Calculated properties

According to DD-PBE0 on HSE06 geometries, an interstitial Pt atom in c-Si (charge +1, spin 1/2, about C2h symmetry, nucleus: Pt with 6 Si at 2.38 to 2.43 Å, part of the defect, 2.38 Å from the atom with the most spin) (remark: transition-metal guests' couplings missed their lab check; probably depends on the cell's size; the orbital term is left out, and may be large) has a b(¹⁹⁵Pt) (A_∥ = a_iso + 2b) of -23.3 MHz.
At the DD-PBE0 on HSE06 geometries level, Pt at the Zn position in wurtzite ZnO in P6₃mc, #186 (charge +2, spin 1, about C3v symmetry, nucleus: Pt with 5 O at 2.00 to 2.03 Å, part of the defect and with the most spin) (remark: transition-metal guests' couplings missed their lab check; the ground state is unsure; the orbital term is left out, and may be large) shows a b(¹⁹⁵Pt) (A_∥ = a_iso + 2b) of -276 MHz.
According to PBEsol on HSE06 geometries, an interstitial Pt atom in β-Si₃N₄ (charge -1, spin 1/2, about C3h symmetry, nucleus: Pt with 9 N at 2.55 to 2.93 Å and 3 Si at 2.58 Å, part of the defect and with the most spin) (remark: transition-metal guests' couplings missed their lab check; this charge is never the stable one; the orbital term is left out, and may be large) has a b(¹⁹⁵Pt) (A_∥ = a_iso + 2b) of 8.73 MHz.
At the PBEsol on HSE06 geometries level, an interstitial Pt atom in α-quartz SiO₂ in P3₂21, #154 (charge -1, spin 1/2, about C1 symmetry, nucleus: Pt with 1 Si at 2.20 Å and 2 O at 2.34 to 2.35 Å, part of the defect and with the most spin) (remark: transition-metal guests' couplings missed their lab check; this charge is never the stable one; the orbital term is left out, and may be large) shows a b(¹⁹⁵Pt) (A_∥ = a_iso + 2b) of 60.3 MHz.